Calculated properties

Task: estimate the RPBE//rev-vdW-DF2 result for the reaction 13/2 [Al(N(CH3)2)3]2(g) + 12 Ti(CH3)Cl3(g) → Ti3Al(s) + 12 Al(N(CH3)2)2(CH3)(g) + 9 TiCl4(g) + 15/2 HN(CH3)2(g) + 15/2 CH3NCH2(g) (remark: this method missed its lab check, putting depositions too far uphill).
Answer: reaction free energy with each gas at 1 bar (200 °C) -3.18 eV